Computed values

Calculations on CaAu3B (space group P4mm) with DFT-PBEsol yield a volume of 17 Å³ per atom. With AM05, we obtain for HfCo2Ga (space group Fm-3m) (-3% axial strain in the [111] direction) a density of states within about 0.2 eV of the Fermi level of 0.558 states/eV per atom, a mean Fermi velocity of 3.053 10⁵ m/s, a spin polarisation near the Fermi level of 34.08 %, a largest spin moment on one atom of 0.496 μB, an energy relative to the unstrained cell of 10.93 meV/atom and a uniaxial stress, positive in tension of -9.238 GPa. With DFT-PBEsol, we obtain for Ti2Cu4Ni2B (space group I4/mmm) a density of states within about 0.2 eV of the Fermi level of 1.147 states/eV per atom. With HSE12, we obtain for Al2Ga2AsSb3 (space group Pmm2) a theoretical band gap of 1.1 eV. Calculations on Cd5S2Te3 (space group I-4m2) with PBEsol+D3(BJ) yield a mean electron effective mass of 0.07 electron masses. Calculations on Sr2PdZn (space group R3m) with DFT (LDA) yield a formation energy of -0.4 eV per atom. Calculations on CdZn3S4 (space group R3m) (at 6 GPa) with DFT-r2SCAN yield a volume of 19 Å³ per atom. Calculations on zinc germanate (space group Imma) with DFT-HSE06 yield a lowest optical phonon at the zone centre (negative if imaginary) of 95.60 cm⁻¹. With DFT-PBEsol, we obtain for BaB2GeO6 (space group R-3) (+0.75% uniaxial strain along [0001]) a static dielectric constant of 11. Calculations on Sc2AuGa3 (space group P3m1) with PET-MAD-S 1.6 (machine-learned potential) yield a lowest optical phonon at the zone centre (negative if imaginary) of 95.90 cm⁻¹. With DFT-PBEsol, we obtain for In2HfBr2I4 (space group C2/m) a mean electronic relative permittivity of 6.228 and a long-wavelength refractive index (mean over directions) of 2.496. With DFT-HSE06, we obtain for WMo6 (space group R-3m) a density of states within about 0.2 eV of the Fermi level of 0.431 states/eV per atom. With r2SCAN+rVV10, we obtain for MoOBr2I2 (space group C2/m) a mean distance from the Mo site to its 2 nearest neighbours of 1.873 Å. With DFT-PBEsol, we obtain for Sr2CdP2 (space group Cmc21) a transverse speed of sound in a polycrystal of 2.601 km/s and an elastic Debye temperature of 289.6 K. With DFT-HSE06, we obtain for Ti3S2Se3Te (space group P3m1) ([11-20]–[1-100] shear strain: +1.8%) a density of states within about 0.2 eV of the Fermi level of 0.209 states/eV per atom. Calculations on RhSn2 (space group I4/mcm) with DFT (LDA) yield a formation energy of -0.4 eV per atom.